{"compound": "amorphous InGaZnO4", "system": "O atom (neighbours Ga at 1.84 Å (which has 4 O), Zn at 2.06 Å (5 O), In at 2.10 Å (5 O); 3.33 Å from the defect) at an O vacancy (charge +1; the missing O was bonded to 3 In and 1 Zn; nearest metals Zn at 1.8 Å, In at 2.2 Å, In at 2.4 Å, In at 2.5 Å and Zn at 3.0 Å)", "method": "LAK on r2SCAN geometries", "remark": "not checked against measurements; a learned potential made the glass; this form is never the stable one in HSE06", "isotropic hyperfine interaction constant of the ¹⁷O nucleus [MHz]": -33.8, "¹⁷O hyperfine tensor eigenvalue closest to zero [MHz]": -24.2, "principal ¹⁷O hyperfine coupling constant of intermediate magnitude [MHz]": -24.4, "¹⁷O hyperfine coupling A_zz (largest-magnitude principal value) [MHz]": -52.7}